Computed values

Compound; Symmetry; Case; Functional; Remark; Result
monoclinic WScN₃; P2₁/m; (001) surface, thickness t = 7.5 Å; PET-MAD-S 1.6 (machine-learned potential); -; γ_surf 1.01 J/m2
tetragonal Zn₂Ir₄ZrHf; P4/mmm; neutral Zr vacancy defect, relative to the pure elements, supercell of 32 atoms; r²SCAN+SOC; -; formation energy E_f 5.21 eV
tetragonal PdMgSrSi₂; I4̄m2; neutral antisite Pd on the Mg sublattice, relative to the pure elements, supercell of 25 atoms; r²SCAN+rVV10; -; formation energy E_f -0.71 eV
hexagonal AlRuU; P6̄2m; neutral Ru vacancy defect (next to 6 Al and 3 U), relative to the pure elements, supercell of 27 atoms; GGA-PBEsol; -; formation energy E_f 2.26 eV
Zn₃NiZr₂; -; (101̄0)-oriented slab, roughly 9 angstroms thick, using the ordered phase's crystallographic axes; GGA-PBEsol; -; magnetic moment 0.17 μ_B/atom
triclinic Ni₂PtPd₅Co₄; P1; -; GGA-PBEsol; -; "DOS within ~0.4 eV of EF 1.175 states/eV per atom; spin polarisation near the Fermi level -63.25 %; maximum local spin moment 1.964 μ_B; mixing enthalpy with respect to Cm Co₂Pd₃Ni and Cm Co₂Pt₃Ni -0.696 meV atom⁻¹"
stannite HgCu₂SiTe₄; -; Nb-for-Cu substitution, 1 of 8 replaced; r2SCAN meta-GGA; doubtful: the moment doesn't fit the electron count, so bands are partly filled on this k-mesh; "net spin magnetisation per cell 0.537 μ_B; maximum local spin moment 0.673 μ_B"
trigonal Y₂H₂ClI₃; P3m1; neutral H vacancy defect (site 1 of 2), 32-site supercell; r²SCAN+D3(BJ); -; "net spin magnetisation per cell 1 μ_B; maximum local spin moment 0.084 μ_B"
tetragonal Al₇GaLa₂; P4̄m2; Tl-for-Al substitution (site 3 of 5), with 14.3% thallium; WC; -; DOS within ~0.4 eV of EF 0.530 states/eV per atom
tetragonal IrTbSi₃; I4mm; Bi-for-Si substitution (5-fold site), 1 of 15 replaced; GGA-PBEsol; -; ΔE_sub 2.02 eV
tetragonal GaIn₇Sb₈; P4̄m2; -; DFT-LDA; -; calculated energy gap between occupied and unoccupied states 0.000 eV
monoclinic AuLaS₂; Pc; Te-for-S substitution (next to 2 Au), 1 of 16 replaced; HSE06 hybrid DFT; -; "unit-cell edge length a 4.502 Å; b-axis length 9.424 Å; c 7.166 Å; mean dopant-site bond length (CN = 2) 2.561 Å; relative change in volume per atom 2.127 %"
monoclinic NbHf₆C₄N₃; Cm; neutral Hf vacancy defect (site 4 of 6), 42-site supercell; r2SCAN meta-GGA; -; "average outward displacement of the defect's nearest neighbors 0.119 Å; largest displacement of a host atom 0.121 Å"
SrPt2In2; P21/m; -; HSE06 hybrid DFT; doubtful: it includes the strain energy of another functional's geometry; formation energy per atom -0.81 eV/atom
cubic Zn₄TiZr; F4̄3m; neutral antisite Ti on the Zr sublattice, relative to the pure elements, supercell of 24 atoms; r²SCAN+D3(BJ); -; formation energy E_f 0.38 eV
trigonal Sn₃Ni₂IrLa₃; P31m; neutral antisite Ir on the La sublattice, 27-site supercell; vdW-DF2; -; DOS within ~0.4 eV of EF 0.571 states/eV per atom
Nb2Sn3S10; C2/m; sheet, 2 layers; rVV10; -; energy of cleavage 0.40 J/m2
hexagonal WGe₂; P6₂22; -; r2SCAN meta-GGA; -; formation energy per atom 0.22 eV/atom
hexagonal Zn₃Ni₂Ca; P6/mmm; Fe-for-Ni substitution, 1 of 12 replaced; HSEsol; -; "spin polarisation near the Fermi level 0.09 %; net spin magnetisation per cell 2.33 μ_B; maximum local spin moment 2.964 μ_B"
monoclinic CoTeBr; Cm; I-for-Te substitution, 1 of 12 replaced; BEEF-vdW; doubtful: it includes the strain energy of another functional's geometry; ΔE_sub 0.59 eV
monoclinic Mo₂WTa₂S₁₀; Cm; 2D sheet, 2-layer-thick film; r²SCAN+D3(BJ); -; work function φ 6.00 eV
monoclinic Cu₈Pt₃; C2/m; Fe-for-Pt substitution (next to 11 Cu and 1 Pt), 1 of 9 replaced; GGA-PBEsol; -; ΔE_sub 1.07 eV
orthorhombic Ga₂CuSc; Cmcm; Ag-for-Cu substitution, 1 of 8 replaced; PET-OMAD-S (machine-learned potential); -; ΔE_sub 0.41 eV
tetragonal MoNb₅Ti₂; I4/mmm; Ta-for-Nb substitution (14-fold site), 1 of 20 replaced; r²SCAN+SOC; -; DOS within ~0.4 eV of EF 1.386 states/eV per atom
orthorhombic Y₃LaAs₄; Cmmm; neutral As vacancy defect (next to 2 La and 4 Y), 48-site supercell; HSE06 hybrid DFT; -; DOS within ~0.4 eV of EF 0.141 states/eV per atom
tetragonal Ga₃AlMn₄Ge₄; I4mm; -; PET-OMat-S (machine-learned potential); -; "polycrystalline transverse sound velocity 2.765 km/s; elastic Debye temperature θD 371.9 K"
cubic Cd₄STe₃; P4̄3m; -; mTASK; -; calculated bandgap 2.01 eV
rhombohedral SnRh₃Sr₂; R3̄m; Pb-for-Sn substitution, 1 of 4 replaced; r²SCAN+SOC; -; DOS within ~0.4 eV of EF 0.601 states/eV per atom
HfWSi; Pnma; -; SOGGA; -; DOS within ~0.4 eV of EF 0.401 states/eV per atom
cubic SrBaNaO₆I; F4̄3m; -; LDA (VWN); -; calculated bandgap 1.93 eV
Ag7AuGe2Sb; Cm; -; r²SCAN+rVV10; doubtful: it includes the strain energy of another functional's geometry; formation energy per atom 0.11 eV/atom
monoclinic Zn₂Pt₂Ti; C2/m; (001) surface, thickness t = 13.3 Å; HSE06 hybrid DFT; doubtful: it includes the strain energy of another functional's geometry; γ_surf 1.29 J/m2